ordered Sn0.25Si0.125Ge0.625 (P3m1, No. 156) was studied in GFN1-xTB (tight binding), where its energy of mixing from SnGe3 and SnSi3 in the P3m1 structure equals -42.24 meV/atom.